Computed values

Within r²SCAN, a (111)-oriented surface of low-temperature monoclinic BaBiO3 in #14 is found to have a VBM depth below vacuum of 4.99 eV.